Co1 Ni3 Si8 (Cmmm, No. 65) (uniaxially strained by +1.5% along [001]) was studied in GFN1-xTB (tight binding), where its strain energy per atom equals 0.950 meV per atom and its uniaxial stress σ (positive in tension) equals 1.047 GPa.
Within GFN1-xTB (tight binding), Ga3AlO6 (Cm) (+1.5% uniaxial strain along [001], other dimensions held) is found to have a strain energy per atom of 1.730 meV per atom and a uniaxial stress σ (positive in tension) of 3.313 GPa.